| compound | symmetry | functional | result |
|---|---|---|---|
| Cu4Sr3 | Cmcm | r2SCAN meta-GGA | lightness in the CIE L*a*b* color space 83; a* (CIELAB colour) -1; yellowness (b*) 7; C* (CIELAB color) 7 |
| AmCsI6 | R-3m | r²SCAN+rVV10 | Am-site μ_spin magnitude (incl. SOC) 5.58 μB; I-site μ_spin magnitude (incl. SOC) 0.17 μB |
| Au4Cu5Mn | C2/m | r2SCAN meta-GGA | atomic volume 14.3 Å^3/atom |
| Pt9IrMg2 | P4/mmm | r2SCAN meta-GGA | shortest Mg–Pt bond length 2.76 Å; shortest Ir–Pt bond length 2.77 Å; closest Pt–Pt contact distance 2.77 Å |
| TcMgAcO6 | P312 | r2SCAN meta-GGA | m_n* parallel to the (001) plane 1.4 mₑ; effective electron mass in the c direction 1.1 mₑ |
| Sr2Pt7AlP3 | I-4m2 | r2SCAN meta-GGA | Bader partial charge averaged over Sr sites 1.41 e; Bader partial charge averaged over Pt sites -0.62 e; Bader partial charge averaged over Al sites 2.08 e; Bader partial charge averaged over P sites -0.18 e |
| CoKCsBr4 | P2_1/m | r²SCAN+U+rVV10 | enthalpy of formation -1.48 eV per atom |
| Bi3Sr5N | I4/mcm | r²SCAN+rVV10 | m_n* parallel to the (001) plane 0.45 mₑ; effective electron mass in the c direction 2.3 mₑ |
| Sn3Pt4La2Sb | P-4m2 | r2SCAN meta-GGA | DOS at the Fermi level 0.52 per eV per atom |
| Ir2La2Ge | C2/c | r2SCAN meta-GGA | imaginary part of the dielectric constant due to interband transitions at 3 eV 18; imaginary part of the dielectric constant due to interband transitions at 5 eV 10 |
| Ag3KF4 | Pm-3n | r2SCAN meta-GGA | enthalpy of formation -1.55 eV per atom |
| BiTh2N2 | I4/mmm | r2SCAN meta-GGA | imaginary part of the dielectric constant due to interband transitions at 0.5 eV 8.3; imaginary part of the dielectric constant due to interband transitions at 0.75 eV 1.9; imaginary part of the dielectric constant due to interband transitions at 1 eV 0.90; imaginary part of the dielectric constant due to interband transitions at 1.25 eV 0.61; imaginary part of the dielectric constant due to interband transitions at 1.5 eV 0.42; imaginary part of the dielectric constant due to interband transitions at 2 eV 0.80 |
| Na3CrH7 | Cm | HSE06 hybrid DFT | calculated VBM–CBM gap 4.51 eV |
| Pt5ZrSi | P4/mmm | r2SCAN meta-GGA | DOS at the Fermi level 0.18 per eV per atom |
| MnLi5N4 | Pmmn | r²SCAN + spin-orbit coupling | spin-orbit-induced spin splitting in the valence band 0.00 meV; linear-in-k valence-band spin-splitting parameter 0.00 eV Å; conduction-band spin splitting 0.00 meV; coefficient α of the linear-in-k spin splitting in the conduction band 0.00 eV Å |
| AlCo6Fe5 | Immm | r2SCAN meta-GGA | site-projected magnetic moment of Al -0.09 μB |